First-principles data

[DFT (LDA)] VSn3S7Se (P3m1) (remark: doubtful: it includes the strain energy of another functional's geometry): ΔHf = -0.52 eV/atom
[rSCAN] ordered Sn₀.₇₅Si₀.₂₅O₂ (Immm, no. 71) (remark: doubtful: it includes the strain energy of another functional's geometry): ΔHf = -2.12 eV/atom